Computed values

At the r²SCAN+rVV10 level, the (100) facet of arsenic(V) sulfide (As2S5) (space group Fdd2) (top layer S (out of AsS), then As (out of AsS) and S, from the bulk band edges) shows an ionisation energy of 6.08 eV. According to HSE06, the Pb2(HF2)(PF6)F2(101) surface (space group P-1) (top layer Pb, then F, from the bulk band edges) has an ionisation energy of 8.10 eV. At the r2SCAN level, the (010) surface of Ca2InNbO6 (space group P21/c) (ending in O over O, from the bulk band edges) shows an ionisation energy of 7.36 eV. At the HSE06 level, the BaSbO2Cl(110) surface (space group Cmcm) (top layer Ba, then Cl, from the bulk band edges) shows an ionisation energy of 4.31 eV. At the r²SCAN+rVV10 level, the (101) surface of MgCdGe2As4 (space group I-4) (ending in half a plane of As over Mg, from the bulk band edges) shows an ionisation energy of 4.71 eV. At the r²SCAN+U level, the MgNiO2(100) surface (space group I4_1/amd) (top layer MgNiO2, then MgNiO2, from the bulk band edges) shows an ionisation energy of 5.24 eV. According to r2SCAN, the MgHfN2(101) surface (space group I4_1/amd) (top layer MgN, then HfN, from the bulk band edges) has an ionisation energy of 4.21 eV. At the r2SCAN level, the (110) surface of LiSbF4 (space group P213) (ending in F over Li, from the bulk band edges) shows an ionisation energy of 8.07 eV. At the HSE06 level, the (001) surface of C4H14CdCl4N2 (space group P21/c) (ending in H (out of HCl) over Cl (out of HCl) and H, from the bulk band edges) shows an ionisation energy of 7.63 eV. At the r2SCAN level, the La3BiO7(110) surface (space group Cmcm) (top layer a half-occupied layer of La2Bi2, then 3 O, from the bulk band edges) shows an ionisation energy of 4.55 eV. At the HSE06 level, the SrLa2RhO6(010) surface (space group P2_1/c) (top layer O, then O and LaO, from the bulk band edges) shows an ionisation energy of 5.18 eV. At the r2SCAN level, the (110) facet of popovite (Cu5O2(AsO4)2) (top layer CuO, then O, from the bulk band edges) shows an ionisation energy of 6.25 eV. At the r²SCAN+U level, the Tutton's salt Cs2Fe(SO4)2·6H2O(10-2) surface (top layer H (out of OH), then O, 2 H, H, O (out of OH) and OH, from the bulk band edges) shows an ionisation energy of 4.70 eV. According to HSE06, the (20-1) surface of Dy4B4O11F2 (space group C2/c) (ending in BO (out of BOF) over F (out of BOF), O, O, O, B, DyO, Dy2O, DyO, B, O, O, O, BOF, BOF and O, from the bulk band edges) (remark: 4f levels left out) has an ionisation energy of 7.90 eV. According to r2SCAN, the (010) surface of Ag3(NO3)2(N3) (space group Cmc21) (ending in N over NO4, from the bulk band edges) has an ionisation energy of 6.04 eV. According to HSE06, the (110) facet of gadolinium pyrogermanate (Gd2Ge2O7) (space group C2/m) (top layer 2 O, then Gd, from the bulk band edges) has an ionisation energy of 7.81 eV.